First-principles data

Calculations on B1-phase ZnO with Li occupying 4.17% and B occupying 4.17% of cation sites (σ = 0, single SQS configuration, Zn44Li2B2O48) with r²SCAN+rVV10 yield an ECN(Zn) of 5.7, a mean bond length around Zn of 2.114 angstrom, an ECN(B) of 3.0, a mean bond length around B of 1.396 angstrom, an ECN(Li) of 5.6 and a mean bond length around Li of 2.143 angstrom.
Calculations on wurtzite ZnO with Sn on 2.08% of the cation sites and compensating vacancies on 2.08% of the cation sites (stress-free, one quasi-random Zn46SnO48 cell) with r²SCAN+rVV10 yield an ECN(Zn) of 4.0, a mean bond length around Zn of 1.965 angstrom, an ECN(Sn) of 4.9, a mean bond length around Sn of 2.028 angstrom, an ECN(O) of 3.9 and a mean bond length around O of 1.968 angstrom.
With r²SCAN+rVV10, we obtain for ZnO:La with compensating cation vacancies, layered hexagonal with the layers fixed flat, cation-site fractions 8.33% La and 4.17% vacant (σ = 0, single SQS configuration, Zn42La4O48) an ECN(Zn) of 4.1, a mean bond length around Zn of 2.008 angstrom, an ECN(La) of 4.8, a mean bond length around La of 2.338 angstrom, an ECN(O) of 3.8 and a mean bond length around O of 2.019 angstrom.
Calculations on layered hexagonal (held flat) ZnO with Na on 4.17% of the cation sites and Al on 4.17% of the cation sites (stress-free, one quasi-random Zn44Na2Al2O48 cell) with r²SCAN+rVV10 yield an ECN(Zn) of 4.4, a mean bond length around Zn of 2.023 angstrom, an ECN(Na) of 4.8, a mean bond length around Na of 2.200 angstrom, an ECN(Al) of 4.8 and a mean bond length around Al of 1.871 angstrom.